Calculated properties

Q: What does PBEsol give for the (101) surface of Mn4FeNi5 in P4/mmm (10.7 Å film)?
A: The density of states within about 0.2 eV of the Fermi level is 0.731 states/eV per atom and the largest spin moment on one atom is 3.878 μB.

Q: What does HSE06 give for a Cs_K center (next to 6 Bi and 8 K) in Bi2AuK5 in No. 166 (1 out of 20)?
A: The lattice constant a is 6.082 Å, the lattice constant c is 29.69 Å, the mean distance from the doped site to its 14 nearest neighbours is 4.005 Å and the change in volume per atom is 1.174 %.